First-principles data

1. NbRu$_6$TaTi$_4$ (space group Amm2): PET-OMAD-S (machine-learned potential) transverse speed of sound in a polycrystal 2.953 km/s, elastic Debye temperature 402.9 K
2. Cd$_4$HgSe$_3$Te$_3$Zn (space group Cm): Stillinger-Weber (force field) transverse speed of sound in a polycrystal 1.949 km/s, elastic Debye temperature 209.0 K